DFT results

## Pd₃Cu₃Sn₂ in R-3m, no. 166, at p = 4 GPa
LAK results
calculated VBM–CBM gap: 0.0 eV

## GeTi₂SnO₆ in Fm-3m, no. 225
WC results
calculated lowest direct bandgap: 1.320 eV

## Sn2HfTiO6 in Amm2, on the lattice of Pb2HfTiO6
HSE06 hybrid DFT results
calculated lowest direct bandgap: 3.038 eV

## Mg₆SSe₃Te₂ in P3m1, no. 156
PET-OMat-S+D3(BJ) (machine-learned potential) results
average volume per atom: 27 Å3/atom

## PbSi₂C₃ in P3m1, no. 156
MACE-MPA-0 (machine-learned potential) results
bulk modulus B: 193 GPa

## Sc₄InN₅ in C2/m, no. 12, -1.5% strain along [010], no Poisson relaxation
DFT (PBEsol) results
me*: 0.39 m_e

## ZrCoP in Pnma, no. 62
DFT (PBE) results
average volume per atom: 14 Å3/atom

## In₂GaAs₃ in P3m1, no. 156, in the unit cell of In₂GaP₃
HSE06 hybrid DFT results
calculated VBM–CBM gap: 0.8 eV